{"compound": "GaIr2Zn", "space_group": "P4/mmm", "method": "HISS", "calculated band gap [eV]": 0.00}
{"compound": "C8Nb2Si3W3", "space_group": "P3m1", "method": "HSE06 hybrid DFT", "bulk modulus [GPa]": 228}
{"compound": "CaScCuS3", "space_group": "Cmcm", "system": "Sr substituting for Sc, 1 in 6", "method": "GGA-PBEsol", "substitution energy [eV]": 1.63}
{"compound": "In3P2As", "space_group": "Pmn21", "system": "(100) surface, 8.4 Å film", "method": "HSE06 hybrid DFT", "ionization energy [eV]": 5.55}
{"compound": "Au5CaLa4", "space_group": "P4/mmm", "system": "(110) face, 10.4 Å slab", "method": "GGA-PBEsol", "work function [eV]": 2.85}
{"compound": "SnTe", "space_group": "Pnma", "system": "Se substituting for Te, 12.5% Se", "lab value": "SnTe (phase not stated): band gap 0.3 eV (8e+20 carriers per cm³, 4.2 K, p-type, tunnelling)", "method": "vdW-DF-cx", "calculated widest gap near the Fermi level [eV]": 0.241, "calculated gap between filled and empty levels [eV]": 0.241}
{"compound": "CoMnRuSn", "space_group": "F-43m", "method": "MACE-MPA-0 (machine-learned potential)", "volume [Å³/atom]": 14.5}
{"compound": "ZrCoGa2", "space_group": "Cmcm", "system": "(001) surface, 9.5 Å film", "method": "r2SCAN meta-GGA", "density of states within about 0.2 eV of the Fermi level [states/eV per atom]": 0.468}
{"compound": "delta-gallium monoselenide", "space_group": "P63mc", "system": "Cd_Ga (site 2 of 4), doped with 12.5% cadmium", "method": "TASK", "remark": "doubtful", "net spin moment of the cell [μB]": 0.156, "largest spin moment on one atom [μB]": 0.080}
{"compound": "ScZrCoSi2", "space_group": "C2/m", "system": "neutral Zr vacancy, 30-atom cell", "method": "r2SCAN meta-GGA", "mean outward shift of the defect site's first shell of neighbours [Å]": -0.005, "largest shift of a host atom [Å]": 0.169}
{"compound": "Ca2MnAlO5", "space_group": "Ima2", "system": "Cl substituting for O (next to 2 Al), 1 in 20", "method": "r2SCAN+rVV10", "density of states within about 0.4 eV of the Fermi level [states/eV per atom]": 0.036, "spin polarisation near the Fermi level [%]": 99.98, "net spin moment of the cell [μB]": 17, "largest spin moment on one atom [μB]": 3.632}
{"compound": "Fe13Ga3", "space_group": "Amm2", "method": "GGA-PBEsol", "energy of formation [eV/atom]": -0.09}
{"compound": "Ge5Si2Sn", "space_group": "Pmm2", "system": "In_Sn, 1 out of 4", "method": "MS0", "remark": "doubtful: it includes the strain energy of another functional's geometry", "substitution energy [eV]": 0.66}
{"compound": "Ba5In4Mg4", "space_group": "C2/m", "method": "HSE06 hybrid DFT", "calculated band gap [eV]": 0.00}
{"compound": "L12 CrPt3", "space_group": "Pm-3m", "system": "Co_Cr, 1 out of 8", "method": "r2SCAN+rVV10", "remark": "doubtful", "net spin moment of the cell [μB]": 23.64}
{"compound": "beta-KSiH3", "space_group": "Pnma", "system": "neutral H interstitial, 40-atom cell", "method": "GGA-PBEsol", "net spin moment of the cell [μB]": 1, "largest spin moment on one atom [μB]": 0.093}